Simulation summary

K2Tl4Cu3Cl10 [Pmm2] by r2SCAN+rVV10 -> formation energy per atom -1.24 eV/atom